DFT results

the initial complex formed between Hf(OH)I3 and H2O in the gas phase before protolytic cleavage to Hf(OH)2I2 and HI (2S+1 = 1) was studied in ωB97X-D3(BJ), where its Hf–I distance (bond broken in the reaction) equals 2.73 angstrom, its Mayer bond order of the reaction's scissile Hf–I bond equals 0.98, its H–O distance (bond broken in the reaction) equals 0.97 angstrom, its Mayer bond order of the reaction's scissile H–O bond equals 0.94, its Hf-O bond distance (bond that forms during the reaction) equals 2.35 angstrom and its Mayer bond order of the new Hf–O bond made by the reaction equals 0.34.